Calculated properties

When a (11-20) slab of Zn3SSeTe (P3m1, No. 156) (8.1-Å-thick slab) is calculated with PBE0@PBE, the IP is 6.5 eV.